Computed values

A freestanding sheet of ordered WS1.5Se0.5 (+4% biaxial strain in its plane) was studied in PBE (remark: doubtful), where its electron affinity equals 4.61 eV.

Within r2SCAN, a sheet of Sn2SeS3 is found to have an electron affinity of 5.32 eV.

A freestanding sheet of SnNiBr4 was studied in WC, where its electron affinity equals 5.32 eV.

Within PBEsol, a freestanding sheet of MoTe4Br (-1% uniaxial strain in its plane, at right angles to a shortest lattice vector) is found to have an electron affinity of 4.13 eV.

A freestanding sheet of SnBiInTe4 (-0.75% biaxial strain in its plane) was studied in LDA (remark: doubtful), where its electron affinity equals 4.69 eV.

A freestanding sheet of WO2 was studied in PBE0@PBE, where its electron affinity equals 4.33 eV.

A freestanding sheet of ZrAsBr was studied in PW91 (remark: doubtful), where its electron affinity equals 3.58 eV.

Within PBEsol, a sheet of SnGeS2Se2 (-2% uniaxial strain along a shortest lattice vector) is found to have an electron affinity of 5.52 eV.

Within LDA, a freestanding sheet of TlBr is found to have an electron affinity of 2.59 eV.

A freestanding sheet of WTe2 (-1.5% biaxial strain in its plane) was studied in PBE+SOC, where its electron affinity equals 3.50 eV.

A freestanding sheet of BiGaSeTe2 (on the lattice of BiSbSeTe2) was studied in r2SCAN, where its electron affinity equals 4.34 eV.

A freestanding sheet of In6Te3Se2S was studied in PBE+D3(BJ) (remark: doubtful), where its electron affinity equals 4.24 eV.

Within HSE06@PBE, a sheet of InTe is found to have an electron affinity of 3.83 eV.

A freestanding sheet of ordered In0.5Ga0.5Se (on the lattice of InGaS2) was studied in PBE (remark: doubtful), where its electron affinity equals 3.74 eV.

A sheet of Zn2NBr (-2% biaxial strain in its plane) was studied in PBE (remark: doubtful), where its electron affinity equals 3.46 eV.

Within LDA, a freestanding sheet of Ga4N3Cl3 (remark: doubtful) is found to have an electron affinity of 4.51 eV.

A sheet of W2SeTe3 (+1.5% uniaxial strain in its plane, at right angles to a shortest lattice vector) was studied in PBE (remark: doubtful), where its electron affinity equals 3.56 eV.

A freestanding sheet of ordered W0.5Mo0.5S2 (-1% biaxial strain in its plane) was studied in HSE06, where its electron affinity equals 3.84 eV.

A freestanding sheet of TiTe2 was studied in MS2, where its electron affinity equals 5.18 eV.

Within r2SCAN, a freestanding sheet of NiPtO4 (+1% biaxial strain in its plane) is found to have an electron affinity of 6.93 eV.

A freestanding sheet of GeSb2Se4 was studied in LDA (remark: doubtful), where its electron affinity equals 4.98 eV.

Within rev-vdW-DF2, a sheet of SnSSe (remark: doubtful) is found to have an electron affinity of 5.31 eV.

Within PBE, a freestanding sheet of ordered HfS0.5Se1.5 is found to have an electron affinity of 5.03 eV.

Within LDA, a freestanding sheet of SnO (-3% uniaxial strain along a shortest lattice vector) is found to have an electron affinity of 2.75 eV.